Within HSE12s+SOC, AlCu2Au (Pmmm, no. 47) (using the AuCu2Zn cell parameters) (remark: doubtful: the k-mesh, or the interpolation on it, may be too coarse) is found to have a density of states within about 0.2 eV of the Fermi level of 0.229 states/eV per atom and a mean Fermi velocity of 11.21 10⁵ m/s.